{"compound": "Mg2AuCu3", "space_group": "R-3m", "method": "LAK", "DOS within ~0.2 eV of EF [states/eV per atom]": 0.408}